DFT results

According to RPBE, tetragonal Co2YSi2 in I4/mmm (remark: not checked against measurements) has an electron-phonon coupling constant λ of 0.186, a transport electron-phonon coupling constant λ_tr (along a) of 0.199, a transport electron-phonon coupling constant λ_tr (along c) of 0.209 and a logarithmic average phonon energy ω_log of 24.6 meV.

According to r2SCAN meta-GGA, Ru migration by the vacancy mechanism in Ta in Im-3m (on Ta's site, paired with a vacancy of Ta) has a Bader charge of Ru (in the lowest state) of -1.56 e, a magnetic moment of Ru (in the lowest state) of 0.0 μB, a relaxation volume (in the lowest state) of -13.3 Å³ and a shortest Ru-Ta distance (in the lowest state) of 2.78 Å.

At the DFT (PBEsol) level, wurtzite GaN with Ca on 8.33% of the cation sites and Ta on 4.17% of the cation sites (stress-free, one quasi-random Ga42Ca4Ta2N48 cell) (remark: not checked against measurements) shows a lattice constant a of 3.244 Å and a lattice constant c of 5.230 Å.

At the DD-PBE0 on HSE06 geometries level, a vacancy of Al next to a vacancy of O in θ-Al2O3 in C2/m (charge +2, spin 3/2, on the Al site with 4 O at a mean 1.77 Å and the O site with 3 Al at a mean 1.83 Å, about Cs symmetry, nucleus: Al with 6 O at 1.85 to 2.02 Å, 1.91 Å from the atom with the most spin, mean of 2 alike) (remark: the ground state is unsure; the isotropic part lacks core polarization) shows an isotropic ²⁷Al hyperfine coupling a of -7.97 MHz and an axial ²⁷Al hyperfine coupling b (A∥ = a + 2b) of 0.41 MHz.

According to r²SCAN+rVV10, a perovskite SrTiO3 supercell of 8 formula units with 1 O replaced by N and another 1 by F (energetically preferred among sampled configurations, mechanically free, P1 structure) (remark: not checked against measurements; its symmetry isn't settled) has a share of O in the valence band edge of 0.68, a share of N in the valence band edge of 0.24 and a share of Ti in the conduction band edge of 0.94.

According to r²SCAN+rVV10, the etch step (*Ge)2(*GeCl)SiCl + HCl(g) → (*Ge)(*GeCl)SiCl2 + *GeH (HCl breaking the Si-Ge back bond) on Si0.5Ge0.5(100)-(2×1), with one Cl on each dimer atom (at the Si that starts bonded to Cl at 2.04, Ge at 2.38, Ge at 2.39 and Ge at 2.46 Å, whose 2.38 Å bond breaks, 1.22 nm² cell) (remark: one random arrangement of the alloy) has a zero-point correction to the activation barrier (from the adsorbed state) of -0.05 eV, a zero-point correction to the transition-state energy (relative to the separated reactants) of -0.03 eV, a zero-point correction to the adsorption energy before reaction of 0.02 eV and a zero-point correction to the reaction energy (from the separated reactants to the product) of 0.05 eV.

According to r²SCAN with semicore states, an O atom (bonded to 2 In and 1 Ga at 1.92 to 2.18 Å) in amorphous In-Ga-Zn oxide (In:Ga:Zn = 2:2:1) (defect-free, quenched sample 3) (remark: such values missed their lab check; a learned potential made the glass) has a quadrupole coupling C_Q of ¹⁷O of 4.48 MHz.

At the transition-state theory with Eckart tunneling on ωB97M-V//ωB97X-D3(BJ) level, the gas-phase abstraction Pt(CH3)2(cod) + OH → Pt(cyclo[CH2CH2CHCHCH2CHCHCH])(CH3)2 + H2O (cod: 1,5-cyclooctadiene) (remark: not checked against measurements; overstated, as the saddle lies below the reactants) shows a log10 of the rate constant in cm³ molecule⁻¹ s⁻¹ (100 °C, high-pressure limit) of -11.3, a log10 of the rate constant in cm³ molecule⁻¹ s⁻¹ (200 °C, high-pressure limit) of -11.6, a log10 of the rate constant in cm³ molecule⁻¹ s⁻¹ (300 °C, high-pressure limit) of -11.8 and a log10 of the rate constant in cm³ molecule⁻¹ s⁻¹ (400 °C, high-pressure limit) of -11.9.

At the RPBE//rev-vdW-DF2 level, SiBrCl(ads) → SiBr(ads) + Cl(ads) on Si-terminated NbSi2(10-12) (remark: not checked against measurements) shows a reaction energy (each species adsorbed separately) of -0.85 eV.

According to r²SCAN+rVV10, the band of the C-C stretch of CH3 bonded to C (mixed with the N-C stretch of CH3 bonded to N; 2 modes per cell) at the reacting site after the step N-H* + Hf(NEtMe)4 → N-Hf(NEtMe)3* + HNEtMe on alpha-cristobalite SiO2 (101) surface carrying 4.9 × 10¹⁴ NH2/cm² (supercell cross-section 1.6 nm²) (remark: such values missed their lab check in r2SCAN+rVV10; one of several forms of this termination; the product may have lower forms) has a harmonic wavenumber of the band's lowest mode of 1007 cm-1, a harmonic wavenumber of the band's highest mode of 1041 cm-1, a harmonic wavenumber (as seen by a field normal to the surface) of 1033 cm-1 and a harmonic wavenumber (as seen by a field parallel to the surface) of 1020 cm-1.

At the DFT (PBEsol) level, polar orthorhombic (Pca21) Hf0.5Zr0.5O2 with Sr on 3.12% of the cation sites and compensating vacancies on 1.56% of the O sites ((001) film at -3% biaxial strain, one quasi-random Zr16Hf15SrO63 cell) (remark: not checked against measurements) shows a mean static permittivity (at fixed strain) of 22.4, a static permittivity normal to the film (at fixed strain) of 25.1, a mean optical permittivity of 5.30, a static permittivity along the long axis a (at fixed strain) of 19.4, a static permittivity along b (at fixed strain) of 22.8 and a static permittivity along the polar axis c (at fixed strain) of 25.1.

According to rev-vdW-DF2, the reaction SiHCl3* → SiHCl2* + Cl* on Si/Ti-terminated C54-TiSi2(131) (axes a < b < c) (remark: this method missed its lab check) has an activation barrier from the adsorbed reactant of 0.18 eV and an energy of the transition state relative to the gas-phase reactant of -0.79 eV.